Computed values

Compound  Space group  System  Theory  Remark  Result
ordered ZnTe0.5S0.5  P-4m2, #115  -  r²SCAN+rVV10  -  theoretical minimum direct energy gap 1.39 eV
Y2MoO6  P2/c, #13  -  r²SCAN  -  mass density 5.51 g cm⁻³; E_hull (compound itself excluded from the hull) 10 meV per atom; cohesive energy 6.63 eV/atom
FeNbTe3  P21/m  -  r²SCAN  -  max. atomic moment 2.89 μB; volume magnetization μ0M 0.00 T; energy by which FM order is favored over the best competing order -57 meV per magnetic atom
SrBi4S7  Cm  -  HSE06  -  theoretical band gap Eg 1.62 eV
Bi(N3)3 (bismuth triazide)  P-1, #2  -  strained cells' stresses (r²SCAN)  -  AMSET input longitudinal modulus 35 GPa
CaCu2V2O8  P-1, #2  temperature: 300  Boltzmann equation in r²SCAN+U  without scattering by spins  κl,avg (300 K, phonon BTE, r2SCAN+U) 1.90 W/m·K; lattice thermal conductivity κl along the lowest-conductivity direction, calculated with r²SCAN+U at 300 K 1.52 W/m·K; maximum-to-minimum directional phonon thermal conductivity ratio at 300 K from r²SCAN+U 1.56
Ba2PrInSe5  Cmc21, #36  -  HSE06  4f levels left out  theoretical band gap Eg 1.90 eV
Ruddlesden–Popper Sr3Sn2O7  Cmc21, #36  temperature: 300, mass of: Sr, mass: 40.1  Boltzmann equation in r²SCAN, with Sr's mass set to 40.1  -  Tr(κph)/3 at T = 300 K from the phonon Boltzmann equation at the r2SCAN level, with one atomic species assigned a different mass 2.80 W/m·K; lattice thermal conductivity along the most conductive direction at 300 K (BTE, r2SCAN, atomic mass of one element changed) 3.10 W/m·K; minimum over directions of the lattice thermal conductivity κl at 300 K from r2SCAN Boltzmann transport with mass substitution on one element 2.36 W/m·K; ratio of κph along the most conductive direction to that along the least conductive at 300 K with one element assigned a different mass (Boltzmann transport, r²SCAN meta-GGA) 1.31; orientationally averaged lattice thermal conductivity κl at 300 K with monoisotopic elements and mass substitution on one species (Peierls–Boltzmann equation, r2SCAN) 2.81 W/m·K; r²SCAN BTE mode-averaged phonon linewidth normalized by frequency at 300 K with mass substitution on one element 3.36 %
MgCd2S3  Cmc21, #36  -  Boltzmann equation in r²SCAN+rVV10  -  r2SCAN BTE coherent share of κ_lat at 300 K 1.36 %; κph anisotropy ratio (max/min, 300 K, r2SCAN-BTE) 1.28; r2SCAN BTE phonon thermal conductivity κph in the direction of poorest heat conduction at 300 K 5.42 W/m·K; average phonon linewidth-to-frequency ratio at 300 K from the Boltzmann transport equation with r2SCAN 1.32 %; average lattice thermal conductivity at 300 K (r2SCAN+rVV10) 6.13 W/m·K
Hf4ZnN2  Cmcm, #63  (131) face  r²SCAN+rVV10  -  surface energy per unit area 2.42 J/m^2
Mg2CdSe3  Cc, #9  -  PBEsol, with HSE06's band energies  -  acoustic-phonon contribution to the hole resistivity, to the nearest 5% 10 %; hole transport lifetime τtr 14 fs; μh (best axis, full matrix elements) 26 cm²/(V s); absolute value of the Seebeck coefficient S at p = 10¹⁸ cm⁻³ (p-type, same model) 520 μV/K; valence-band DOS mass m*_DOS based on HSE06 band energies 1.49 m₀; product of the hole mobility and the 3/2 power of the relative DOS effective mass 39 cm²/(V s)
Ta5W  C2/m, #12  (201) face  r²SCAN+rVV10  -  surface energy per unit area 3.17 J/m^2